Relaxed structures from a DFT study of interstitial C at the 30° Shockley partial in Ge (Fd-3m)

They can include metastable forms and reference structures, such as a clean host or a free molecule. Learned potentials proposed many of the starting structures, and made any amorphous part.

The defect in the dipole's cell (CGe576, charge -2), relaxed in r2SCAN:
577
Lattice="21.4749 -19.7064 0.976 20.3655 19.7064 -0.8394 0 0 16.0607" pbc="T T T"
Ge 12.508 9.431 -0.371
Ge 28.776 10.241 -0.253
Ge 14.834 10.288 -0.28
Ge 14.837 12.779 -0.309
Ge 17.227 6.148 -0.181
Ge 26.505 6.956 -0.154
Ge 19.519 9.428 -0.171
Ge 26.473 9.407 -0.178
Ge 17.194 13.545 -0.178
Ge 17.286 3.69 -0.097
Ge 24.197 6.138 -0.118
Ge 19.548 6.967 -0.139
Ge 21.843 10.238 -0.148
Ge 21.843 12.697 -0.131
Ge 24.161 13.512 -0.141
Ge 17.236 16.009 -0.119
Ge 24.196 15.97 -0.083
Ge 19.592 16.821 -0.058
Ge 21.953 2.864 -0.039
Ge 24.259 3.682 -0.05
Ge 19.761 -0.41 0.089
Ge 26.71 -0.412 0.119
Ge 15.204 0.407 0.078
Ge 22.063 0.408 0.072
Ge 28.99 0.431 0.091
Ge 17.586 -3.684 0.226
Ge 12.938 -0.429 0.161
Ge 12.966 -2.899 0.297
Ge 26.88 -2.869 0.267
Ge 31.611 -3.644 0.378
Ge 10.743 -6.303 0.481
Ge 31.635 -6.12 0.48
Ge 10.736 -3.896 0.47
Ge 33.954 -2.814 0.462
Ge 8.406 -7.031 0.599
Ge 6.136 -2.899 0.707
Ge 6.214 -0.413 0.881
Ge 3.965 0.428 0.979
Ge 41.311 -0.417 1.123
Ge 39.039 0.442 1.179
Ge 4.242 2.887 1.211
Ge 6.609 3.685 1.286
Ge 6.651 6.153 1.369
Ge 34.564 3.76 1.6
Ge 34.586 6.201 1.595
Ge 8.999 6.941 1.572
Ge 11.342 10.281 1.608
Ge 13.713 6.139 1.729
Ge 16.017 9.445 1.743
Ge 9.601 -0.654 1.809
Ge 11.438 2.81 1.753
Ge 32.23 3.047 1.846
Ge 13.759 3.673 1.827
Ge 16.038 6.976 1.797
Ge 29.946 7.044 1.764
Ge 29.933 9.473 1.75
Ge 25.316 10.225 1.839
Ge 18.349 10.254 1.826
Ge 18.353 12.718 1.838
Ge 18.468 2.868 1.939
Ge 27.717 3.703 1.93
Ge 20.718 6.145 1.884
Ge 27.665 6.158 1.858
Ge 23.034 6.957 1.889
Ge 23.001 9.413 1.862
Ge 25.306 12.676 1.852
Ge 20.686 13.525 1.879
Ge 20.73 15.986 1.945
Ge 23.062 16.805 1.946
C 33.997 0.1 1.954
Ge 25.423 2.869 1.971
Ge 20.781 3.687 1.956
Ge 16.298 -0.414 2.139
Ge 23.229 -0.415 2.096
Ge 30.19 -0.38 2.1
Ge 11.752 0.383 2.141
Ge 18.599 0.413 2.097
Ge 25.515 0.411 2.086
Ge 18.783 -16.79 2.227
Ge 21.103 -15.975 2.192
Ge 21.063 -3.686 2.214
Ge 16.422 -2.869 2.233
Ge 23.373 -2.87 2.217
Ge 21.147 -13.515 2.268
Ge 16.524 -12.672 2.339
Ge 23.47 -12.703 2.274
Ge 23.483 -10.241 2.302
Ge 18.834 -9.409 2.31
Ge 25.81 -9.43 2.341
Ge 18.808 -6.957 2.292
Ge 25.798 -6.966 2.317
Ge 21.12 -6.142 2.274
Ge 14.128 -3.703 2.304
Ge 28.097 -3.676 2.303
Ge 16.522 -10.225 2.359
Ge 14.169 -6.155 2.367
Ge 28.126 -6.145 2.386
Ge 9.577 -3.012 2.446
Ge 30.426 -2.829 2.358
Ge 30.491 -10.279 2.495
Ge 11.886 -9.435 2.51
Ge 11.875 -7.003 2.512
Ge 32.827 -6.937 2.522
Ge 7.252 -6.225 2.629
Ge 35.144 -6.043 2.644
Ge 35.14 -3.529 2.606
Ge 32.309 0.721 2.592
Ge 7.27 -3.783 2.663
Ge 37.537 -2.842 2.849
Ge 7.573 0.37 2.814
Ge 2.851 -0.431 2.976
Ge 0.582 0.423 3.031
Ge 37.711 -0.371 3.059
Ge 35.412 0.504 3.154
Ge 7.802 2.819 3.276
Ge 35.71 2.937 3.569
Ge 10.177 6.077 3.615
Ge 33.437 7.019 3.627
Ge 12.509 9.425 3.641
Ge 10.174 3.581 3.685
Ge 12.511 6.941 3.706
Ge 14.838 10.271 3.723
Ge 14.84 12.752 3.692
Ge 31.107 3.923 3.826
Ge 17.218 6.152 3.829
Ge 31.094 6.32 3.781
Ge 19.515 9.432 3.845
Ge 26.477 9.418 3.845
Ge 28.786 10.244 3.789
Ge 17.182 13.551 3.833
Ge 14.957 2.858 3.881
Ge 28.891 2.89 3.933
Ge 17.278 3.689 3.918
Ge 24.204 6.141 3.904
Ge 19.542 6.968 3.878
Ge 26.511 6.966 3.873
Ge 21.84 10.242 3.868
Ge 21.841 12.704 3.885
Ge 24.166 13.515 3.874
Ge 17.214 16.017 3.894
Ge 24.206 15.975 3.932
Ge 21.959 2.867 3.981
Ge 24.265 3.685 3.974
Ge 19.565 16.824 3.953
Ge 19.792 -0.409 4.106
Ge 26.668 -0.408 4.112
Ge 15.085 0.406 4.127
Ge 22.086 0.411 4.098
Ge 28.946 0.412 4.057
Ge 22.233 -16.811 4.185
Ge 24.568 -15.986 4.203
Ge 17.592 -3.69 4.242
Ge 24.563 -3.69 4.241
Ge 19.893 -2.865 4.211
Ge 12.776 -0.452 4.239
Ge 17.639 -15.938 4.259
Ge 17.68 -13.492 4.323
Ge 24.623 -13.524 4.283
Ge 19.992 -12.68 4.283
Ge 26.961 -12.716 4.341
Ge 19.998 -10.226 4.312
Ge 22.316 -9.415 4.306
Ge 22.294 -6.959 4.289
Ge 17.647 -6.143 4.301
Ge 24.614 -6.149 4.309
Ge 12.97 -2.899 4.32
Ge 26.878 -2.863 4.272
Ge 26.984 -10.246 4.362
Ge 15.365 -9.413 4.379
Ge 15.342 -6.965 4.362
Ge 29.329 -6.95 4.419
Ge 31.678 -3.597 4.425
Ge 13.068 -10.258 4.474
Ge 29.322 -9.434 4.474
Ge 10.695 -6.168 4.516
Ge 31.663 -6.091 4.501
Ge 10.681 -3.706 4.507
Ge 8.401 -7.018 4.631
Ge 6.173 -2.933 4.716
Ge 34.058 -2.794 4.702
Ge 6.386 -0.465 4.837
Ge 4.078 0.401 4.958
Ge 41.178 -0.407 5.106
Ge 38.886 0.437 5.136
Ge 32.294 0.681 5.106
Ge 34.454 -0.385 5.203
Ge 4.25 2.871 5.216
Ge 6.612 3.673 5.28
Ge 6.654 6.142 5.372
Ge 34.593 3.817 5.587
Ge 34.588 6.241 5.626
Ge 8.999 6.931 5.581
Ge 11.339 10.263 5.622
Ge 32.299 3.027 5.742
Ge 13.702 6.127 5.748
Ge 11.409 2.791 5.782
Ge 13.742 3.655 5.847
Ge 16.031 6.967 5.812
Ge 29.969 7.014 5.835
Ge 16.013 9.437 5.757
Ge 29.944 9.45 5.797
Ge 18.342 10.259 5.841
Ge 27.735 3.692 5.942
Ge 20.717 6.144 5.897
Ge 27.677 6.148 5.879
Ge 23.033 6.956 5.905
Ge 22.998 9.411 5.876
Ge 25.312 10.222 5.859
Ge 18.342 12.728 5.854
Ge 25.3 12.671 5.873
Ge 20.677 13.534 5.893
Ge 30.253 -0.362 6.019
Ge 18.47 2.869 5.95
Ge 25.437 2.864 5.994
Ge 20.782 3.687 5.971
Ge 20.715 15.998 5.957
Ge 23.052 16.812 5.954
Ge 16.328 -0.417 6.111
Ge 23.248 -0.413 6.13
Ge 18.618 0.414 6.088
Ge 25.547 0.407 6.124
Ge 18.752 -16.806 6.233
Ge 21.077 -15.982 6.206
Ge 21.066 -3.685 6.23
Ge 16.424 -2.873 6.241
Ge 23.377 -2.87 6.231
Ge 21.131 -13.522 6.28
Ge 23.457 -12.703 6.289
Ge 23.477 -10.241 6.316
Ge 18.837 -9.409 6.327
Ge 18.809 -6.957 6.311
Ge 25.799 -6.963 6.33
Ge 21.121 -6.141 6.291
Ge 14.132 -3.712 6.326
Ge 28.093 -3.668 6.309
Ge 11.583 0.358 6.262
Ge 16.532 -12.67 6.352
Ge 16.527 -10.224 6.376
Ge 25.807 -9.43 6.357
Ge 14.174 -6.165 6.376
Ge 28.129 -6.141 6.397
Ge 30.421 -2.816 6.362
Ge 30.488 -10.291 6.508
Ge 11.901 -9.472 6.494
Ge 11.884 -7.032 6.473
Ge 32.826 -6.962 6.543
Ge 9.544 -2.999 6.594
Ge 7.243 -6.229 6.661
Ge 35.177 -6.178 6.69
Ge 7.249 -3.792 6.714
Ge 35.207 -3.726 6.692
Ge 37.553 -2.865 6.897
Ge 2.824 -0.416 6.937
Ge 7.405 0.41 6.921
Ge 0.506 0.416 7.011
Ge 37.765 -0.391 7.151
Ge 9.538 -0.647 7.261
Ge 35.487 0.416 7.253
Ge 7.767 2.842 7.304
Ge 35.678 2.87 7.534
Ge 10.166 6.079 7.633
Ge 10.155 3.587 7.705
Ge 12.504 6.935 7.724
Ge 33.446 7.003 7.673
Ge 12.506 9.416 7.659
Ge 14.855 12.699 7.748
Ge 31.159 6.136 7.801
Ge 17.224 6.151 7.842
Ge 14.846 10.234 7.758
Ge 28.78 10.235 7.811
Ge 14.969 2.856 7.894
Ge 17.283 3.693 7.93
Ge 31.214 3.667 7.86
Ge 24.2 6.136 7.92
Ge 19.544 6.97 7.89
Ge 26.51 6.952 7.888
Ge 19.515 9.43 7.856
Ge 26.475 9.404 7.86
Ge 21.838 10.241 7.879
Ge 21.837 12.7 7.893
Ge 17.184 13.546 7.869
Ge 24.156 13.514 7.886
Ge 17.219 16.019 7.943
Ge 24.19 15.972 7.941
Ge 21.959 2.863 7.996
Ge 28.91 2.875 7.951
Ge 24.267 3.68 7.99
Ge 19.571 16.823 7.989
Ge 19.765 -0.41 8.13
Ge 26.79 -0.414 8.114
Ge 15.201 0.408 8.111
Ge 22.072 0.407 8.119
Ge 29.106 0.424 8.064
Ge 22.21 -16.821 8.196
Ge 24.556 -16 8.207
Ge 19.889 -2.866 8.226
Ge 12.937 -0.428 8.194
Ge 17.614 -15.981 8.274
Ge 17.662 -13.523 8.341
Ge 24.614 -13.538 8.289
Ge 19.978 -12.702 8.301
Ge 26.955 -12.737 8.349
Ge 19.991 -10.243 8.327
Ge 22.309 -9.425 8.322
Ge 22.293 -6.965 8.303
Ge 24.614 -6.151 8.322
Ge 17.637 -6.144 8.318
Ge 17.586 -3.688 8.258
Ge 24.563 -3.69 8.254
Ge 12.966 -2.899 8.329
Ge 26.883 -2.873 8.285
Ge 26.975 -10.267 8.373
Ge 15.359 -9.425 8.398
Ge 15.331 -6.975 8.381
Ge 29.311 -6.977 8.43
Ge 31.644 -3.642 8.417
Ge 13.053 -10.254 8.507
Ge 29.309 -9.456 8.485
Ge 10.742 -6.302 8.516
Ge 31.637 -6.125 8.51
Ge 10.736 -3.896 8.502
Ge 8.408 -7.035 8.647
Ge 34.005 -2.859 8.631
Ge 6.13 -2.895 8.732
Ge 6.205 -0.411 8.888
Ge 3.953 0.428 8.976
Ge 41.18 -0.407 9.177
Ge 4.231 2.883 9.233
Ge 34.705 -0.597 9.311
Ge 38.855 0.433 9.251
Ge 6.6 3.679 9.31
Ge 6.643 6.144 9.395
Ge 34.618 3.673 9.64
Ge 34.606 6.138 9.646
Ge 8.991 6.927 9.6
Ge 11.33 10.251 9.637
Ge 9.596 -0.65 9.828
Ge 11.437 2.809 9.782
Ge 13.712 6.135 9.76
Ge 16.042 6.956 9.832
Ge 29.993 6.954 9.814
Ge 16.026 9.415 9.783
Ge 29.956 9.409 9.792
Ge 32.353 2.814 9.883
Ge 13.757 3.671 9.858
Ge 20.714 6.145 9.912
Ge 27.685 6.136 9.89
Ge 23.03 6.958 9.918
Ge 22.997 9.414 9.889
Ge 18.35 10.246 9.858
Ge 25.311 10.225 9.868
Ge 18.36 12.71 9.869
Ge 25.304 12.678 9.879
Ge 20.69 13.522 9.907
Ge 18.465 2.87 9.968
Ge 25.449 2.857 10.002
Ge 20.779 3.686 9.984
Ge 27.75 3.68 9.961
Ge 20.739 15.981 9.971
Ge 23.067 16.806 9.972
Ge 23.285 -0.415 10.124
Ge 30.254 -0.427 10.111
Ge 18.595 0.415 10.129
Ge 25.598 0.4 10.111
Ge 32.567 0.351 10.09
Ge 21.065 -15.99 10.227
Ge 21.067 -3.688 10.242
Ge 23.379 -2.873 10.244
Ge 16.294 -0.415 10.171
Ge 11.746 0.384 10.172
Ge 18.729 -16.802 10.272
Ge 21.126 -13.529 10.299
Ge 23.454 -12.716 10.303
Ge 23.471 -10.253 10.331
Ge 18.831 -9.421 10.34
Ge 18.808 -6.965 10.321
Ge 25.785 -6.981 10.344
Ge 21.121 -6.145 10.303
Ge 14.127 -3.708 10.334
Ge 28.067 -3.705 10.322
Ge 16.42 -2.872 10.263
Ge 16.528 -12.699 10.376
Ge 16.52 -10.245 10.391
Ge 25.799 -9.445 10.369
Ge 14.168 -6.162 10.396
Ge 28.111 -6.169 10.41
Ge 30.387 -2.879 10.371
Ge 30.479 -10.298 10.524
Ge 11.892 -9.455 10.532
Ge 11.875 -7.017 10.538
Ge 9.573 -3.006 10.472
Ge 32.81 -6.977 10.557
Ge 7.246 -6.214 10.659
Ge 35.161 -6.195 10.716
Ge 7.266 -3.775 10.69
Ge 35.143 -3.738 10.652
Ge 7.566 0.373 10.828
Ge 37.485 -2.865 10.924
Ge 2.865 -0.429 10.974
Ge 0.6 0.422 11.02
Ge 37.676 -0.395 11.291
Ge 7.799 2.819 11.301
Ge 10.174 6.073 11.645
Ge 35.712 2.984 11.712
Ge 10.172 3.578 11.714
Ge 12.508 6.934 11.739
Ge 33.441 6.993 11.654
Ge 12.507 9.415 11.675
Ge 14.871 12.683 11.745
Ge 31.15 6.14 11.817
Ge 14.85 10.222 11.772
Ge 28.786 10.238 11.798
Ge 14.954 2.857 11.912
Ge 31.205 3.68 11.887
Ge 17.218 6.147 11.868
Ge 24.205 6.137 11.927
Ge 19.541 6.964 11.908
Ge 26.514 6.958 11.893
Ge 19.517 9.425 11.875
Ge 26.478 9.412 11.868
Ge 21.84 10.24 11.897
Ge 21.847 12.701 11.911
Ge 17.198 13.535 11.87
Ge 24.169 13.515 11.901
Ge 17.237 16.005 11.922
Ge 21.962 2.865 12.004
Ge 28.912 2.856 11.976
Ge 17.276 3.686 11.952
Ge 24.269 3.68 11.994
Ge 24.214 15.976 11.957
Ge 19.598 16.811 11.986
Ge 19.803 -0.41 12.127
Ge 22.104 0.408 12.114
Ge 29.072 0.401 12.112
Ge 22.227 -16.815 12.211
Ge 24.561 -15.99 12.228
Ge 19.896 -2.867 12.239
Ge 26.762 -0.419 12.151
Ge 15.078 0.405 12.156
Ge 17.654 -15.94 12.336
Ge 24.616 -13.532 12.31
Ge 19.993 -12.684 12.323
Ge 19.996 -10.23 12.345
Ge 22.313 -9.419 12.337
Ge 22.291 -6.962 12.319
Ge 24.611 -6.153 12.338
Ge 17.646 -6.147 12.33
Ge 17.593 -3.693 12.27
Ge 24.558 -3.693 12.271
Ge 12.967 -2.9 12.348
Ge 26.876 -2.879 12.301
Ge 12.77 -0.453 12.269
Ge 33.475 -0.362 12.304
Ge 17.681 -13.494 12.375
Ge 26.953 -12.729 12.369
Ge 26.969 -10.265 12.391
Ge 15.362 -9.426 12.408
Ge 15.34 -6.974 12.39
Ge 29.292 -6.99 12.448
Ge 31.585 -3.683 12.437
Ge 35.689 0.622 12.362
Ge 13.063 -10.277 12.497
Ge 29.303 -9.462 12.503
Ge 10.692 -6.166 12.537
Ge 31.615 -6.152 12.528
Ge 10.677 -3.704 12.532
Ge 33.903 -2.811 12.547
Ge 8.4 -7.02 12.649
Ge 6.176 -2.925 12.743
Ge 6.398 -0.459 12.856
Ge 4.096 0.405 12.967
Ge 41.352 -0.435 13.149
Ge 39.111 0.404 13.183
Ge 4.256 2.875 13.239
Ge 6.617 3.674 13.307
Ge 6.656 6.144 13.401
Ge 9.002 6.934 13.611
Ge 34.578 3.881 13.701
Ge 34.57 6.291 13.683
Ge 11.342 10.271 13.652
Ge 11.407 2.791 13.813
Ge 13.701 6.126 13.782
Ge 29.972 6.992 13.809
Ge 16.018 9.428 13.809
Ge 29.946 9.435 13.79
Ge 32.341 2.91 13.933
Ge 13.741 3.654 13.879
Ge 20.718 6.143 13.925
Ge 27.676 6.142 13.899
Ge 16.032 6.96 13.857
Ge 23.033 6.955 13.929
Ge 22.999 9.41 13.903
Ge 18.349 10.248 13.874
Ge 25.312 10.222 13.882
Ge 18.359 12.713 13.884
Ge 25.301 12.672 13.9
Ge 20.693 13.523 13.925
Ge 18.471 2.867 13.98
Ge 25.432 2.86 14.015
Ge 20.782 3.686 13.996
Ge 27.728 3.685 13.965
Ge 20.742 15.984 13.986
Ge 23.075 16.81 13.985
Ge 16.329 -0.418 14.135
Ge 23.259 -0.414 14.147
Ge 18.619 0.412 14.109
Ge 25.563 0.403 14.136
Ge 21.103 -15.973 14.244
Ge 30.185 -0.389 14.201
Ge 18.8 -16.822 14.287
Ge 21.146 -13.516 14.315
Ge 23.466 -12.701 14.321
Ge 23.477 -10.241 14.348
Ge 18.81 -6.953 14.342
Ge 21.123 -6.139 14.321
Ge 21.068 -3.683 14.261
Ge 28.063 -3.694 14.344
Ge 16.424 -2.874 14.269
Ge 23.38 -2.87 14.263
Ge 11.578 0.357 14.295
Ge 16.531 -12.659 14.398
Ge 16.526 -10.216 14.41
Ge 18.838 -9.404 14.359
Ge 25.803 -9.436 14.389
Ge 25.786 -6.973 14.364
Ge 14.172 -6.165 14.401
Ge 28.111 -6.16 14.43
Ge 14.131 -3.711 14.352
Ge 30.376 -2.849 14.396
Ge 32.456 0.465 14.374
Ge 30.489 -10.287 14.538
Ge 11.895 -9.466 14.508
Ge 11.88 -7.028 14.493
Ge 32.824 -6.951 14.565
Ge 35.176 -3.631 14.593
Ge 9.544 -2.997 14.624
Ge 7.242 -6.224 14.679
Ge 35.171 -6.118 14.656
Ge 7.248 -3.787 14.74
Ge 37.567 -2.851 14.903
Ge 35.871 0.633 14.887
Ge 2.911 -0.423 14.973
Ge 0.63 0.418 15.042
Ge 7.397 0.412 14.959
Ge 38.005 -0.412 15.183
Ge 9.533 -0.646 15.3
Ge 7.768 2.845 15.336
Ge 35.748 2.979 15.617
Ge 10.157 3.591 15.736
Ge 10.169 6.086 15.665
Ge 33.414 7.066 15.706
Ge 31.116 6.227 15.822
Ge 12.507 6.945 15.756
Ge 14.97 2.855 15.924
Ge 31.135 3.792 15.878
Ge 28.876 2.889 15.988
Ge 22.249 -16.814 16.226
Ge 24.582 -15.991 16.239
Ge 34.031 -0.371 16.177
Ge 17.675 -15.922 16.312
Ge 24.628 -13.53 16.321
Ge 20.005 -12.673 16.333
Ge 22.296 -6.957 16.336
Ge 17.638 -6.138 16.348
Ge 24.562 -3.689 16.292
Ge 19.89 -2.865 16.256
Ge 17.695 -13.479 16.378
Ge 26.966 -12.73 16.382
Ge 26.98 -10.261 16.406
Ge 20.003 -10.222 16.36
Ge 15.357 -9.408 16.428
Ge 22.319 -9.412 16.354
Ge 15.331 -6.962 16.41
Ge 24.615 -6.147 16.357
Ge 13.04 -10.207 16.536
Ge 29.313 -9.449 16.518
Ge 29.309 -6.972 16.463
